RbHfSe2 (R-3m); r2SCAN+rVV10; spin polarisation of the current, negative for the minority spin: 0.0 %